Calculated properties

1. Ag1 Ir1 La2 [No. 166], (11-20)-oriented surface, 8.4 Å thick film: vdW-DF-cx surface energy 1.21 J/m²
2. Be1 Te4 Zn3 [No. 121], (1 0 0)-oriented surface, 6.0 Å thick film: r2SCAN meta-GGA surface energy 0.87 J/m²
3. Mg3Hf2 [R-3m], (11-20) surface, 7.9 Å film: HSE06 hybrid DFT (remark: doubtful: it includes the strain energy of another functional's geometry) surface energy 1.35 J/m²
4. Nb3 Pt2 V3 [No. 155], (10-10)-oriented surface, 10.1 Å thick film: MACE-MPA-0 (machine-learned potential) surface energy 2.28 J/m²